First-principles data

bare TiN(100) surface, reaction SiH3(NSi2H6) → SiH2(NSi2H6)* + H* at a full inhibitor layer of butanethiol (bound by BuSH → C4H9S* + ½ H2; 5.6 per nm²), less one molecule per cell,, 1.78 nm² supercell
functional: r²SCAN+rVV10
remark: not checked against measurements; its electronic state is in doubt; the reference layer relaxed to a lower form
activation barrier (from the adsorbed state): 1.56 eV

bare Co(0001), reaction RuCp2 → Ru(C5H5)* + C5H5* (RuCp2 = bis(cyclopentadienyl)ruthenium), 0.84 nm² cell
functional: rev-vdW-DF2//r²SCAN+rVV10
remark: r2SCAN+rVV10 missed its lab check on barriers; a higher saddle may lie on the way; crowded by its periodic images; the adsorbed molecule has a nearly broken bond
activation barrier (from the adsorbed state): 0.79 eV

clean W(110), reaction Hf(NMe2)4 → C8H23HfN4* + H* (by C-H scission; Hf(NMe2)4 = tetrakis(dimethylamido)hafnium) at a full inhibitor layer of pentanenitrile (bound by BuCN → C5H8N* + ½ H2; 2.7 per nm²), less one molecule per cell,, 1.48 nm² supercell
functional: optB88-vdW//r²SCAN+rVV10
remark: not checked against measurements; an unconfirmed saddle; its electronic state is in doubt
activation barrier (from the adsorbed state): 0.66 eV

clean Ru(101̄0), reaction Ru(EtCp)2 → Ru(EtCp)* + EtCp* (Ru(EtCp)2 = bis(ethylcyclopentadienyl)ruthenium), 0.92 nm² supercell
functional: optB88-vdW//r²SCAN+rVV10
remark: r2SCAN+rVV10 missed its lab check on barriers; a higher saddle may lie on the way; crowded by its periodic images; its electronic state is in doubt; r2SCAN+rVV10's magnetism here may be an artefact; the adsorbed molecule has a nearly broken bond; the saddle may be that of another motion
activation barrier (from the adsorbed state): 0.67 eV